{"compound": "a-TiO2 (4.1 OH/nm²)", "system": "reaction aniline → aniline* (which only swaps a proton with the surface), 1.46 nm² cell, gas at 10 Pa", "method": "transition-state theory on rev-vdW-DF2//r²SCAN+rVV10", "remark": "this method missed its lab check on sticking probabilities; one patch of a glass that a learned potential made; the saddle may be that of another motion; the step only swaps a proton, and leaves the molecule whole; with estimated vibrations", "log10 of the rate constant of the reaction from the adsorbed state in s⁻¹ (250 °C)": 2.3}